First-principles data

At the r2SCAN + SOC level, Pd2Li6O7 (P-1, #2) shows a spin-splitting energy ΔE (VB) of 0.00 meV, a valence-band linear Rashba/Dresselhaus spin-splitting coefficient of 0.00 eV Å, a conduction-electron spin splitting of 0.00 meV and a conduction-band spin-splitting coefficient α of 0.00 eV Å.